Calculated properties

r2SCAN+SOC run on C₄H₁₆Cl₄N₂O₂Pd [P2₁/c] finished: valence spin splitting = 0.00 meV, valence spin splitting coefficient α = 0.00 eV Å, conduction spin splitting = 0.00 meV, conduction spin splitting coefficient α = 0.00 eV Å